First-principles data

In3Mg20Ba6 [R-3m] / r2SCAN / enthalpy of formation: -0.2 eV/atom
In2CaSe4 [R-3m], temperature: 300, doping: 20 / scattering in proportion to the density of states in r2SCAN with spin-orbit coupling / Seebeck coefficient at 300 K and an electron concentration of 10²⁰ cm⁻³ with a scattering rate proportional to the density of states: -1 μV/K / p-type Seebeck coefficient S (10²⁰ cm⁻³, 300 K, DOS-proportional scattering): 76 μV/K